Simulation summary

* wurtz-stannite Ag2CdGeS4: phonons at Γ and the response to a field (r2SCAN) static dielectric constant used in AMSET 9.2, effective polar-optical-phonon (POP) energy 28 meV
* BaCdO2 (Pnma), temperature: 300, carriers: electrons, doping: 19: phonons at Γ and the response to a field (r2SCAN+rVV10) static dielectric constant used in AMSET 16.4, effective polar-optical-phonon (POP) energy 52 meV
* Mg2GaSbO6 (R3): phonons at Γ and the response to a field (r2SCAN) static dielectric constant used in AMSET 11.4, effective polar-optical-phonon (POP) energy 77 meV
* Ga4Sb3As (P-43m), temperature: 900, bands: hse06, carriers: electrons, doping: 19: phonons at Γ and the response to a field (r2SCAN+rVV10) static dielectric constant used in AMSET 16.4, effective polar-optical-phonon (POP) energy 29 meV